cubic Ac3O4 (I-43d) was studied in DFT-r2SCAN, where its V/N equals 17.2 Å^3/atom.

tetragonal CuPd2Te4W (P-42m) was studied in r2SCAN+rVV10, where its V/N equals 26.5 Å^3/atom.

Within r2SCAN+rVV10, rhombohedral Bi4InK5S9Te (R3m) is found to have a V/N of 27.1 Å^3/atom.

monoclinic F4InO2Sb (P2/c) was studied in r2SCAN+rVV10, where its V/N equals 12.9 Å^3/atom.